clean monoclinic HfO2(001) surface, surface Hf atom (bonded to 6 O, and to O of the adsorbate; 1.2 Å below the adsorbate-free surface's top heavy atom) beside intact adsorbed acetic acid, surface concentration Γ = 0.95 nm⁻² | r²SCAN ΔSCF on r²SCAN+rVV10 geometries (remark: its lab check passed, but had no case like this; the surface is metastable, as it has a lower form; at best metastable, as a reacted form is lower; a bond of the surface opens; less sure for a transition metal in a compound) | core-level Hf 4f7/2 binding-energy shift (relative to the substrate's own line): 0.11 eV | initial-state part of the Hf 4f7/2 shift (relative to the substrate's own line): -0.06 eV | final-state (screening) part of the Hf 4f7/2 shift (relative to the substrate's own line): 0.17 eV